Computed values

Q: What does r²SCAN give for MnPt3Ga2 (P-3m1) (remark: not the ground state)?
A: The net spin moment is 0.7 μ_B/atom.

Task: estimate the r²SCAN result for Cu3Au-type Ni3In (-1.2% [001] uniaxial strain).
Answer: net spin moment 0.2 μ_B/atom

Q: What does DFT-LDA give for half-Heusler MnCoTe (under uniaxial strain of +3% in the [111] direction, other dimensions fixed)?
A: The net spin moment is 1.3 μ_B/atom.

Task: estimate the HSE12s result for 1T-VTe2 (P-3m1) (strained +2.25% in shear between [1-100] and [11-20]).
Answer: net spin moment 0.6 μ_B/atom